Computed values

r2SCAN+rVV10 on r2SCAN geometries gives cleavage through a sheet of interstitial H in the (110) plane of InP (F-43m) (2.03 H per nm² or 1 per 2 primitive cells of the plane, neutral cell, cut between atomic planes 2.09 Å apart, with In and P outermost on both sides) (remark: not checked against measurements) a W_sep(with H) − W_sep(pure) per H atom for rigid cleavage of -0.91 eV, a maximum traction under rigid separation (estimated at the r2SCAN peak-traction opening) of 13.5 GPa and a peak traction change Δσ_max/σ_max,0 relative to the pure crystal (estimated at the r²SCAN peak opening) of -10.8 %.